{"formula": "Ca4IrRh2PtSi4", "sg": "Pm", "xc": "r2SCAN", "volume [Å³/atom]": 19.8}
{"formula": "YScSi", "sg": "I4/mmm", "case": "(100) surface, 8.3 Å film", "xc": "MS1", "density of states within about 0.2 eV of the Fermi level [states/eV per atom]": 1.245}
{"formula": "SnInAg14", "sg": "P4/mmm", "case": "neutral In-on-Ag antisite defect (InAg) (site 2 of 5), periodic cell with 32 atoms", "xc": "r²SCAN-L", "density of states within about 0.4 eV of the Fermi level [states/eV per atom]": 0.299}
{"formula": "(100) WFr2OCl5 surface", "sg": "I4mm", "case": "3.6 Å thick", "xc": "HSE06", "calculated band gap [eV]": 0.00}
{"formula": "(100) MnBaPF surface", "sg": "P4/nmm", "case": "5.9 Å thick", "xc": "PBEsol", "surface energy [J/m2]": 0.88}
{"formula": "In3AlAs4", "sg": "Amm2", "case": "neutral In vacancy (site 2 of 2), 32-atom cell, from the pure elements", "xc": "r2SCAN", "formation energy [eV]": 3.80}
{"formula": "(010) Ba2GeO2S2 surface", "sg": "P21/m", "case": "15.3 Å thick", "xc": "HSE06", "ionization energy [eV]": 6.30}
{"formula": "ordered Mg0.5Hg0.5Se", "sg": "P1", "case": "Hg-site Au (AuHg) (site 2 of 2), 25% Au substitution", "xc": "r2SCAN", "net spin moment of the cell [μB]": 1, "largest spin moment on one atom [μB]": 0.295}
{"formula": "KCN4HO5", "sg": "Cc", "case": "neutral vacancy on the N sublattice (VN) (site 3 of 4), periodic cell with 24 atoms", "xc": "LDA", "net spin moment of the cell [μB]": 1, "largest spin moment on one atom [μB]": 0.384}
{"formula": "Al4Pd3Ir", "sg": "R3", "case": "Ir-site Ag (AgIr), 1 out of 4", "xc": "MS-PBEl", "remark": "doubtful: it includes the strain energy of another functional's geometry", "substitution energy [eV]": 0.94}
{"formula": "B4PAs2Sb", "sg": "Cm", "xc": "r2SCAN", "shortest distance between two atoms [Å]": 1.939}
{"formula": "AgTeSe4", "sg": "P2/c", "xc": "WC", "remark": "doubtful: it includes the strain energy of another functional's geometry", "formation energy [eV/atom]": 0.10}
{"formula": "Fe2Pt5Pd5", "sg": "C2/m", "case": "Cu substituting for Pd (next to 2 Fe, 4 Pd and 6 Pt), 1 in 15", "xc": "SOGGA11", "density of states within about 0.4 eV of the Fermi level [states/eV per atom]": 0.988, "spin polarisation near the Fermi level [%]": -13.75, "net spin moment of the cell [μB]": 25.8, "largest spin moment on one atom [μB]": 3.170}
{"formula": "Ag2MgCa3", "sg": "P4/mmm", "case": "neutral vacancy on the Ca sublattice (VCa) (8-fold site), periodic cell with 24 atoms", "xc": "vdW-DF2", "density of states within about 0.4 eV of the Fermi level [states/eV per atom]": 0.747}
{"formula": "MoNbS3Se", "sg": "Pm", "case": "two-dimensional crystal, 4 layers thick", "xc": "HSE06+D3(BJ)", "density of states within about 0.2 eV of the Fermi level [states/eV per atom]": 0.340}
{"formula": "Ti2Cr2CN3", "sg": "R-3m", "case": "(11-20) surface, 5.9 Å film", "xc": "LDA", "net magnetic moment [μB/atom]": 0.00}